Simulation summary

compound  symmetry  theory  remark  result
monoclinic Zn₄O(AsO₄)₂  P2₁/c, No. 14  r2SCAN meta-GGA  -  elastic constant (C46) 9.9 GPa
orthorhombic titanium monoaluminide (TiAl)  Cmcm, No. 63  r2SCAN meta-GGA  -  elastic constant (C44) 37.4 GPa; elastic constant (C55) 134 GPa; elastic constant (C66) 42.1 GPa
tetragonal Rh₃IrIn₄  P4/mmm, No. 123  r2SCAN meta-GGA  -  elastic constant (C11) 273 GPa; elastic constant (C12) 109 GPa; elastic constant (C13) 156 GPa; elastic constant (C33) 219 GPa; elastic constant (C44) 90.3 GPa; elastic constant (C66) 80.4 GPa
trigonal BaCaAl₄  P3̄m1, No. 164  r2SCAN meta-GGA  -  elastic constant (C11) 103 GPa; elastic constant (C12) 25.0 GPa; elastic constant (C13) 26.0 GPa; elastic constant (C33) 85.8 GPa; elastic constant (C44) 30.1 GPa; elastic constant (C14) -4.7 GPa
tetragonal TaNbIr₂  P4/mmm, No. 123  r2SCAN meta-GGA  -  elastic constant (C11) 453 GPa; elastic constant (C12) 167 GPa; elastic constant (C13) 209 GPa; elastic constant (C33) 486 GPa; elastic constant (C44) 139 GPa; elastic constant (C66) 53.3 GPa
Cd2Si2AsP3  C2  r2SCAN meta-GGA  -  elastic constant (C46) 1.2 GPa
ZrTaC  C2/m  r2SCAN meta-GGA  elastically unstable  elastic constant (C44) 58.6 GPa; elastic constant (C55) 116 GPa; elastic constant (C66) 81.8 GPa; elastic constant (C15) 23.8 GPa; elastic constant (C25) -11.6 GPa; elastic constant (C35) -42.7 GPa
orthorhombic V₂CrGa  Ama2, No. 40  r2SCAN meta-GGA  -  elastic constant (C11) 231 GPa; elastic constant (C12) 60.0 GPa; elastic constant (C13) 57.1 GPa; elastic constant (C22) 219 GPa; elastic constant (C23) 63.3 GPa; elastic constant (C33) 231 GPa
Sr2MnSbO6  I4/m  r2SCAN+U  -  elastic constant (C11) 285 GPa; elastic constant (C12) 89.5 GPa; elastic constant (C13) 103 GPa; elastic constant (C33) 200 GPa; elastic constant (C44) 69.5 GPa; elastic constant (C66) 104 GPa
ZnBeS2  Cm  r2SCAN meta-GGA  -  elastic constant (C46) -3.4 GPa
monoclinic SnP₇  P2₁/c, No. 14  r2SCAN meta-GGA  -  elastic constant (C46) 3.5 GPa
rhombohedral SrBi₂ScO₆  R3, No. 146  r2SCAN meta-GGA  -  elastic constant (C15) 0.8 GPa
orthorhombic Sc₅MgIr₆  Immm, No. 71  r2SCAN meta-GGA  -  elastic constant (C44) 92.6 GPa; elastic constant (C55) 78.4 GPa; elastic constant (C66) 92.6 GPa
monoclinic Ba₃TiMo₂O₉  C2, No. 5  r2SCAN+U  -  elastic constant (C46) -0.7 GPa
monoclinic Cu₃SiSe₂S₂  C2, No. 5  r2SCAN meta-GGA  -  elastic constant (C44) 42.0 GPa; elastic constant (C55) 26.8 GPa; elastic constant (C66) 42.7 GPa; elastic constant (C15) -11.3 GPa; elastic constant (C25) 0.0 GPa; elastic constant (C35) 11.7 GPa
hexagonal Zr₃Mn₃Ge₂Si  P6̄2m, No. 189  r2SCAN meta-GGA  -  elastic constant (C11) 219 GPa; elastic constant (C12) 59.7 GPa; elastic constant (C13) 87.6 GPa; elastic constant (C33) 208 GPa; elastic constant (C44) 106 GPa
monoclinic LaNi₂B₂  C2/c, No. 15  r2SCAN meta-GGA  -  elastic constant (C44) 62.4 GPa; elastic constant (C55) 65.6 GPa; elastic constant (C66) 45.1 GPa; elastic constant (C15) -1.0 GPa; elastic constant (C25) -13.4 GPa; elastic constant (C35) 15.0 GPa
aluminium cyclohexaphosphate (AlP₃O₉)  -  r2SCAN meta-GGA  -  elastic constant (C46) -1.7 GPa
monoclinic magnesium gallium oxide (MgGa₂O₄)  Cm, No. 8  r2SCAN meta-GGA  -  elastic constant (C44) 85.2 GPa; elastic constant (C55) 82.0 GPa; elastic constant (C66) 106 GPa; elastic constant (C15) -25.6 GPa; elastic constant (C25) 30.9 GPa; elastic constant (C35) 3.8 GPa
Ru4RhGa5  P4/mmm  r2SCAN meta-GGA  -  elastic constant (C11) 335 GPa; elastic constant (C12) 165 GPa; elastic constant (C13) 167 GPa; elastic constant (C33) 342 GPa; elastic constant (C44) 113 GPa; elastic constant (C66) 118 GPa
rhombohedral Fe₄Co₈GaSi₃  R3̄m, No. 166  r2SCAN meta-GGA  -  elastic constant (C11) 412 GPa; elastic constant (C12) 149 GPa; elastic constant (C13) 122 GPa; elastic constant (C33) 439 GPa; elastic constant (C44) 106 GPa; elastic constant (C14) 37.3 GPa
monoclinic ditungsten trinitride (W₂N₃)  Cm, No. 8  r2SCAN meta-GGA  -  elastic constant (C46) -4.0 GPa
L21 Au₂CuAl  -  r2SCAN meta-GGA  -  elastic constant (C11) 163 GPa; elastic constant (C12) 150 GPa; elastic constant (C44) 69.1 GPa
Y4Bi3As  Cmmm  r2SCAN+rVV10  -  elastic constant (C44) 29.0 GPa; elastic constant (C55) 68.2 GPa; elastic constant (C66) 28.6 GPa